Computed values

formula	space group	case	method	remark	result
β-N<sub>4</sub>Si<sub>3</sub>	-	Sn<sub>Si</sub> center, most stable geometry for each charge state	r2SCAN	not checked against measurements	relaxation volume (charge -2, Fermi level at the valence band top) 10.4 Å³; relaxation volume (charge -2, Fermi level at the conduction band bottom) 5.8 Å³; slope of the formation energy with tensile biaxial strain in the (001) plane (charge -2, Fermi level at the valence band top) -355 meV/%; slope of the formation energy with tensile strain under uniaxial stress along [100] (charge -2, Fermi level at the valence band top, minimum over orientations) -245 meV/%; slope of the formation energy with tensile strain under uniaxial stress along [100] (charge -2, Fermi level at the valence band top, maximum over orientations) 26 meV/%
4H-CSi	-	v<sub>Si</sub>-P<sub>Si</sub> pair, in the energetically most favorable arrangement on its migration route	PBEsol	a rival form or path lies close; not checked against measurements	relaxation volume (charge +1, Fermi level at the valence band top) -9.9 Å³; relaxation volume (charge +1, Fermi level at the conduction band bottom) -9.7 Å³
monoclinic HfO<sub>2</sub>	P2<sub>1</sub>/c, no. 14	F<sub>O</sub>-F<sub>O</sub> pair, most stable geometry for each charge state	DD-r²SCAN	not checked against measurements	relaxation volume (charge 0) -3.4 Å³; slope of the formation energy with tensile biaxial strain in the (001) plane (charge 0) 61 meV/%; slope of the formation energy with tensile strain under uniaxial stress along [100] (charge 0) 86 meV/%
Si	-	Y<sub>i</sub> center, most stable geometry for each charge state	HSE06	-	relaxation volume (charge +2, Fermi level at the valence band top) 25.4 Å³; relaxation volume (charge +2, Fermi level at the conduction band bottom) 19.7 Å³; slope of the formation energy with tensile biaxial strain in the (001) plane (charge +2, Fermi level at the valence band top) -195 meV/%; slope of the formation energy with tensile strain under uniaxial stress along [110] (charge +2, Fermi level at the valence band top, minimum over orientations) -94 meV/%; slope of the formation energy with tensile strain under uniaxial stress along [110] (charge +2, Fermi level at the valence band top, maximum over orientations) -89 meV/%